At the HSE06 on r²SCAN geometries level, an In atom (bonded to 5 O; to 6 O without the defect; 2.34 Å from the defect) at an O vacancy (charge +2; the missing O was bonded to 2 In and 2 Ga; nearest metals Ga at 2.2 Å, Ga at 2.3 Å, In at 2.3 Å, In at 2.4 Å and Ga at 3.6 Å) in a-In-Ga-O (cation ratio In:Ga = 3:1) (remark: such values missed their lab check, which had only other elements; a learned potential made the glass) shows a ¹¹⁵In nuclear quadrupole coupling constant (C_Q) of 202 MHz.
At the LAK on r²SCAN geometries level, an In atom (bonded to 7 O; to 6 O without the defect; 2.71 Å from the defect) at an O vacancy holding two H (charge +2; as one H on metal and a hydroxyl; the missing O was bonded to 2 In and 2 Ga; nearest metals Ga at 1.9 Å, In at 2.2 Å, In at 2.3 Å, Ga at 3.3 Å and Ga at 3.5 Å) in a-In-Ga-O (cation ratio In:Ga = 2:1) (remark: such values missed their lab check, which had only other elements; a learned potential made the glass) shows a ¹¹⁵In nuclear quadrupole coupling constant (C_Q) of 157 MHz.
At the LAK on r²SCAN geometries level, an In atom (bonded to 6 O; 2.74 Å from the defect) at an O vacancy holding one H (charge +1; as H on metal; the missing O was bonded to 4 In; nearest metals In at 2.0 Å, In at 2.4 Å, In at 2.5 Å, In at 2.7 Å and Zn at 3.1 Å) in a-In-Zn-O (cation ratio In:Zn = 5:1) (remark: such values missed their lab check, which had only other elements; a learned potential made the glass) shows a ¹¹⁵In nuclear quadrupole coupling constant (C_Q) of 260 MHz.
According to LAK on r²SCAN geometries, an In atom (bonded to 6 O; 3.92 Å from the defect) at interstitial H (charge +1; as a hydroxyl; nearest metals Zn at 2.3 Å, In at 2.6 Å, In at 2.6 Å, In at 2.6 Å and In at 3.0 Å) in amorphous oxide with a metal composition of In:Ga:Zn = 3:1:1 (remark: such values missed their lab check, which had only other elements; a learned potential made the glass; the structure isn't a minimum in HSE06; includes a lasting rearrangement of the glass) has a ¹¹⁵In nuclear quadrupole coupling constant (C_Q) of -310 MHz.
According to r²SCAN with semicore states, an In atom (bonded to 6 O at 2.06 to 2.54 Å) in amorphous oxide with a metal composition of In:Ga:Zn = 2:1:3 (defect-free, quenched sample 3) (remark: such values missed their lab check, which had only other elements; a learned potential made the glass) has a ¹¹⁵In nuclear quadrupole coupling constant (C_Q) of 374 MHz.
At the LAK on r²SCAN geometries level, an In atom (bonded to 5 O; to 6 O without the defect; 2.55 Å from the defect) at an O vacancy holding two H (charge +2; as one H on metal and a hydroxyl; the missing O was bonded to 4 In; nearest metals In at 2.1 Å, In at 2.3 Å, In at 2.3 Å, In at 2.6 Å and Ga at 3.5 Å) in amorphous In-Ga-Zn oxide (In:Ga:Zn = 3:1:2) (remark: such values missed their lab check, which had only other elements; a learned potential made the glass) shows a ¹¹⁵In nuclear quadrupole coupling constant (C_Q) of 215 MHz.
According to HSE06 on r²SCAN geometries, an In atom (with a share of the trapped electrons; neighbours O at 2.12, 2.16, 2.29 and 2.34 Å; nearest metal In at 3.02 Å; 2.07 Å from the defect) at an O vacancy holding one H (charge -1; as H on metal; the missing O was bonded to 2 In and 1 Ga; nearest metals In at 2.0 Å, In at 2.1 Å, Ga at 2.1 Å, Zn at 2.7 Å and Zn at 3.2 Å) in amorphous oxide with a metal composition of In:Ga:Zn = 2:1:1 (remark: such values missed their lab check, which had only other elements; a learned potential made the glass; it may ionize in a larger cell; metals trap two of the electrons, and in HSE06 such forms are almost never as stable as charge +1) has a ¹¹⁵In nuclear quadrupole coupling constant (C_Q) of 265 MHz and a ηQ of 0.47.
At the LAK on r²SCAN geometries level, an In atom (bonded to 5 O; 3.94 Å from the defect) at interstitial H (charge +1; as a hydroxyl; nearest metals Ga at 2.5 Å, Zn at 2.6 Å, Zn at 2.8 Å, In at 2.9 Å and In at 2.9 Å) in amorphous oxide with a metal composition of In:Ga:Zn = 2:3:1 (remark: such values missed their lab check, which had only other elements; a learned potential made the glass) shows a ¹¹⁵In nuclear quadrupole coupling constant (C_Q) of 210 MHz.
According to LAK on r²SCAN geometries, an In atom (neighbours O at 2.07, 2.13, 2.20 and 2.21 Å; H at 1.83 Å; nearest metal Ga at 2.94 Å; 1.83 Å from the defect) at interstitial H (charge -1; as H on metal; nearest metals In at 1.8 Å, In at 2.0 Å, Zn at 2.4 Å, Zn at 2.7 Å and In at 3.2 Å) in amorphous oxide with a metal composition of In:Ga:Zn = 2:1:2 (remark: such values missed their lab check, which had only other elements; a learned potential made the glass; usually not the lowest form at this charge) has a ¹¹⁵In nuclear quadrupole coupling constant (C_Q) of -212 MHz and a ηQ of 0.56.
At the r2SCAN meta-GGA level, an In atom (bonded to 5 O; 3.96 Å from the defect) at interstitial H (charge -1; as H on metal; nearest metals Zn at 1.6 Å, Zn at 2.4 Å, In at 2.7 Å, In at 3.3 Å and In at 3.4 Å) in a-In-Zn-O (cation ratio In:Zn = 2:1) (remark: such values missed their lab check, which had only other elements; a learned potential made the glass; usually not the lowest form at this charge) shows a ¹¹⁵In nuclear quadrupole coupling constant (C_Q) of -230 MHz and a ηQ of 0.67.
According to r2SCAN meta-GGA, an In atom (bonded to 5 O; 3.51 Å from the defect) at an O vacancy (charge +2; the missing O was bonded to 1 In and 3 Ga; nearest metals Ga at 2.2 Å, Ga at 2.3 Å, Ga at 2.3 Å, In at 2.7 Å and Ga at 3.0 Å) in a-In-Ga-O (cation ratio In:Ga = 1:1) (remark: such values missed their lab check, which had only other elements; a learned potential made the glass) has a ¹¹⁵In nuclear quadrupole coupling constant (C_Q) of 264 MHz and a ηQ of 0.46.
According to HSE06 on r²SCAN geometries, an In atom (bonded to 6 O; 3.30 Å from the defect) at interstitial H (charge -1; as H on metal; nearest metals Ga at 1.6 Å, In at 2.9 Å, In at 3.1 Å, Zn at 3.2 Å and In at 3.3 Å) in amorphous In-Ga-Zn oxide (In:Ga:Zn = 10:1:1) (remark: such values missed their lab check, which had only other elements; a learned potential made the glass; the structure isn't a minimum in HSE06; usually not the lowest form at this charge) has a ¹¹⁵In nuclear quadrupole coupling constant (C_Q) of -229 MHz.
At the HSE06 on r²SCAN geometries level, an In atom (neighbours O at 2.13, 2.19, 2.20, 2.23 and 2.26 Å; H at 1.95 Å; nearest metal Zn at 3.07 Å; 1.95 Å from the defect) at an O vacancy holding one H (charge -1; as H on metal; the missing O was bonded to 3 In; nearest metals In at 2.1 Å, In at 2.2 Å, In at 2.3 Å, Zn at 3.1 Å and Zn at 3.2 Å) in a-In-Zn-O (cation ratio In:Zn = 1:1) (remark: such values missed their lab check, which had only other elements; a learned potential made the glass; it may ionize in a larger cell; metals trap two of the electrons, and in HSE06 such forms are almost never as stable as charge +1) shows a ¹¹⁵In nuclear quadrupole coupling constant (C_Q) of -136 MHz and a ηQ of 0.64.
According to LAK on r²SCAN geometries, an In atom (bonded to 6 O; to 5 O without the defect; 3.08 Å from the defect) at interstitial H (charge -1; as a hydroxyl; nearest metals Ga at 2.3 Å, Ga at 2.5 Å, In at 2.5 Å, Ga at 2.9 Å and In at 3.0 Å) in a-In-Ga-O (cation ratio In:Ga = 1:2) (remark: such values missed their lab check, which had only other elements; a learned potential made the glass; metals trap two of the electrons, and in HSE06 such forms are almost never as stable as charge +1; includes a lasting rearrangement of the glass) has a ¹¹⁵In nuclear quadrupole coupling constant (C_Q) of -275 MHz.
According to LAK on r²SCAN geometries, an In atom (bonded to 5 O; 3.61 Å from the defect) at an O vacancy (charge +2; the missing O was bonded to 4 In; nearest metals In at 2.0 Å, In at 2.6 Å, In at 2.6 Å, In at 2.7 Å and In at 3.6 Å) in amorphous In-Ga-Zn oxide (In:Ga:Zn = 4:1:1) (remark: such values missed their lab check, which had only other elements; a learned potential made the glass; includes a lasting rearrangement of the glass; the sign means little, as η is near 1) has a ¹¹⁵In nuclear quadrupole coupling constant (C_Q) of 76 MHz.
According to HSE06 on r²SCAN geometries, an In atom (bonded to 6 O; 2.73 Å from the defect) at interstitial H (charge -1; as a hydroxyl; nearest metals In at 2.5 Å, In at 2.6 Å, In at 2.7 Å, In at 2.9 Å and In at 3.0 Å) in amorphous In2O3 (a-In2O3) (remark: such values missed their lab check, which had only other elements; a learned potential made the glass; it may ionize in a larger cell; metals trap two of the electrons, and in HSE06 such forms are almost never as stable as charge +1) has a ¹¹⁵In nuclear quadrupole coupling constant (C_Q) of -168 MHz.
At the r2SCAN meta-GGA level, an In atom (bonded to 5 O; to 6 O without the defect; 2.74 Å from the defect) at interstitial H (charge +1; as a hydroxyl; nearest metals In at 2.5 Å, In at 2.6 Å, Zn at 2.6 Å, In at 2.7 Å and Zn at 2.7 Å) in amorphous oxide with a metal composition of In:Ga:Zn = 5:1:3 (remark: such values missed their lab check, which had only other elements; a learned potential made the glass) shows a ¹¹⁵In nuclear quadrupole coupling constant (C_Q) of 289 MHz and a ηQ of 0.56.
At the HSE06 on r²SCAN geometries level, an In atom (neighbours O at 2.08, 2.08, 2.11, 2.12 and 2.25 Å; nearest metal Zn at 3.07 Å; 2.55 Å from the defect) at interstitial H (charge +1; as a hydroxyl; nearest metals In at 2.5 Å, In at 2.6 Å, In at 2.7 Å, Ga at 2.7 Å and Zn at 3.0 Å) in amorphous oxide with a metal composition of In:Ga:Zn = 5:1:6 (remark: such values missed their lab check, which had only other elements; a learned potential made the glass) shows a ¹¹⁵In nuclear quadrupole coupling constant (C_Q) of 178 MHz and a ηQ of 0.84.
According to LAK on r²SCAN geometries, an In atom (bonded to 6 O at 2.11 to 2.55 Å) in amorphous In-Zn oxide (In:Zn = 1:3) (defect-free, quenched sample 7) (remark: such values missed their lab check, which had only other elements; a learned potential made the glass) has a ¹¹⁵In nuclear quadrupole coupling constant (C_Q) of 306 MHz.
At the LAK on r²SCAN geometries level, an In atom (bonded to 6 O at 2.12 to 2.22 Å) in amorphous oxide with a metal composition of In:Ga:Zn = 3:2:1 (defect-free, quenched sample 6) (remark: such values missed their lab check, which had only other elements; a learned potential made the glass) shows a ¹¹⁵In nuclear quadrupole coupling constant (C_Q) of -81 MHz.
According to LAK on r²SCAN geometries, an In atom (bonded to 6 O; 3.56 Å from the defect) at interstitial H (charge -1; as a hydroxyl; nearest metals Zn at 2.6 Å, Zn at 2.6 Å, Zn at 2.6 Å, Ga at 2.6 Å and Zn at 2.8 Å) in amorphous oxide with a metal composition of In:Ga:Zn = 1:3:6 (remark: such values missed their lab check, which had only other elements; a learned potential made the glass; it may ionize in a larger cell; metals trap two of the electrons, and in HSE06 such forms are almost never as stable as charge +1; includes a lasting rearrangement of the glass) has a ¹¹⁵In nuclear quadrupole coupling constant (C_Q) of -258 MHz.
At the r2SCAN meta-GGA level, an In atom (neighbours O at 2.13, 2.15, 2.16 and 2.32 Å; H at 1.75 Å; nearest metal Ga at 3.00 Å; 1.75 Å from the defect) at an O vacancy holding one H (charge -1; as H on metal; the missing O was bonded to 1 In, 1 Ga and 1 Zn; nearest metals Ga at 1.5 Å, Zn at 1.7 Å, In at 2.3 Å, Zn at 3.0 Å and Zn at 3.3 Å) in reduced-density amorphous InGaZnO4 (ρ = 5.24 g cm⁻³) (remark: such values missed their lab check, which had only other elements; a learned potential made the glass; it may ionize in a larger cell; metals trap two of the electrons, and in HSE06 such forms are almost never as stable as charge +1) shows a ¹¹⁵In nuclear quadrupole coupling constant (C_Q) of -213 MHz and a ηQ of 0.41.
At the LAK on r²SCAN geometries level, an In atom (bonded to 5 O and 1 H; to 5 O without the defect; 1.89 Å from the defect) at interstitial H (charge -1; as H on metal; nearest metals Zn at 1.8 Å, In at 1.9 Å, In at 2.3 Å, Zn at 2.8 Å and Zn at 3.2 Å) in a-In-Zn-O (cation ratio In:Zn = 1:2) (remark: such values missed their lab check, which had only other elements; a learned potential made the glass; usually not the lowest form at this charge; includes a lasting rearrangement of the glass) shows a ¹¹⁵In nuclear quadrupole coupling constant (C_Q) of 242 MHz.